Cd₃Te₂Se [Cm] | DFT-LDA (remark: doubtful: it includes the strain energy of another functional's geometry) | energy of mixing from CdSe and CdTe in the R3m structure: 12.30 meV/atom